Computed values

1. Ta5Rh in P4/mmm, -2% biaxial strain in the (001) plane: r²SCAN+SOC calculated band gap 0.00 eV
2. Pt$_2$S$_4$Se$_4$SnW in C2/m: DFT (LDA) (remark: doubtful: it includes the strain energy of another functional's geometry) formation energy -0.45 eV/atom